Simulation summary

When substitutional Pb_Ba at the 180° domain boundary on (100) in tetragonal BaTiO3 (under SrTiO3 epitaxial constraint on a and b, charge state 0, defect at (0, 0, 0) in paraelectric-cell coordinates, wall area per defect 65 Å², wall advancing as a flat plane) is calculated with HSE06 on r²SCAN+rVV10 geometries (remark: not checked against measurements; the defect partly reverses its neighbours; may not be converged with the cell's length), the barrier for the wall to step through the defect (easier direction) is 0.366 eV, the barrier for the wall to step through the defect (harder direction) is 0.514 eV, the highest overall climb for the wall to pass the defect (easier direction) is 0.515 eV and the highest overall climb for the wall to pass the defect (harder direction) is 0.515 eV.

We ran r²SCAN on r²SCAN+rVV10 geometries on lanthanum substituted on the hafnium site at the 180° domain wall on (010) in ferroelectric Pca2_1 HfO2 (tetragonal pattern kept, polar layers in register, -2% biaxial strain across the polar axis, charge -1, defect at (0, 0, 0) of the non-polar parent cell, one defect per 52 Å² of wall, wall moving with O staying in its cation tetrahedron) (remark: not checked against measurements; the wall slides freely from some places; uncorrected for its images' field, which can attract the wall) and found that its barrier for the wall to step through the defect (easier direction) is 0.014 eV, its barrier for the wall to step through the defect (harder direction) is 0.697 eV, its highest overall climb for the wall to pass the defect (easier direction) is 0.545 eV and its highest overall climb for the wall to pass the defect (harder direction) is 0.890 eV.

We ran PBEsol on r²SCAN+rVV10 geometries on titanium substituted on the hafnium site at the 180° domain wall on (010) in ferroelectric Pca2_1 Hf0.5Zr0.5O2 (wall preserving the tetragonal pattern and polar-layer registry, alternating cation layers stacked along c, defect of charge 0 at (0, 0, 0) in the nonpolar parent cell, one per 53 Å² of wall, oxygen shifting only within its metal tetrahedron as the wall advances) (remark: not checked against measurements) and found that its barrier for the wall to step through the defect (easier direction) is 0.097 eV, its barrier for the wall to step through the defect (harder direction) is 0.160 eV, its highest overall climb for the wall to pass the defect (easier direction) is 0.317 eV, its highest overall climb for the wall to pass the defect (harder direction) is 0.317 eV and its barrier for the same area of wall without the defect is 0.127 eV.

When a (11-20) 180° domain wall decorated with an oxygen vacancy in wurtzite ZnO (armchair domain wall, defect charge 0, wall area per defect 116 Å², moving as a flat plane) is calculated with HSE06 on r²SCAN+rVV10 geometries (remark: not checked against measurements), the barrier for the wall to step through the defect (easier direction) is 0.957 eV, the barrier for the wall to step through the defect (harder direction) is 0.959 eV, the highest overall climb for the wall to pass the defect (easier direction) is 1.077 eV, the highest overall climb for the wall to pass the defect (harder direction) is 1.078 eV and the barrier for the same area of wall without the defect is 0.965 eV.

When the Mn_Ti–V_O defect complex at the 180° (100) domain wall in tetragonal BaTiO3 (coherently strained to SrTiO3 in the ab plane, complex in the 0 charge state occupying (0.5, 0.5, 0.5) and (0.5, 0.5, 0) of the nonpolar parent structure, one every 65 Å² of wall, wall moves with no bowing or kinks allowed) is calculated with LDA on r²SCAN+rVV10 geometries (remark: not checked against measurements; one structure has almost no gap; the spin state differs between the structures; the defect partly reverses its neighbours; may not be converged with the cell's length), the barrier for the wall to step through the defect (easier direction) is 0.149 eV, the barrier for the wall to step through the defect (harder direction) is 0.154 eV, the highest overall climb for the wall to pass the defect (easier direction) is 0.418 eV and the highest overall climb for the wall to pass the defect (harder direction) is 0.436 eV.

We ran LDA on r²SCAN+rVV10 geometries on Nb in place of Hf at the 180° domain wall on (100) in polar orthorhombic (Pca21) HfO2 (with the tetragonal pattern reversed and the polar layers in register, charge +1, defect at (0, 0, 0) of the non-polar parent's cell, one defect per 51 Å² of wall, wall moving with oxygen crossing the cation plane) (remark: not checked against measurements; uncorrected for its images' field, which can attract the wall) and found that its barrier for the wall to step through the defect (easier direction) is 0.139 eV, its barrier for the wall to step through the defect (harder direction) is 0.219 eV, its highest overall climb for the wall to pass the defect (easier direction) is 0.216 eV and its highest overall climb for the wall to pass the defect (harder direction) is 0.219 eV.